DFT results

Compound & Space group & Method & Result \\
\hline
cubic MgCo & Fd-3m, cubic & SevenNet-l3i5 (machine-learned potential) & E_f -0.03 eV atom⁻¹ \\
monoclinic CdPbS2 & C2/m, monoclinic & HSE06 & ρ 6.791 g/cm3; average nearest-neighbor distance 2.709 Å; lattice constant a 6.976 Å; unit-cell edge length b 12.25 Å; c 6.916 Å; β angle of the conventional unit cell 107.7 deg \\